Computed values

Task: estimate the linear response in PBEsol result for Ba₂AgGa in Amm2, No. 38.
Answer: electron-phonon coupling λ 0.69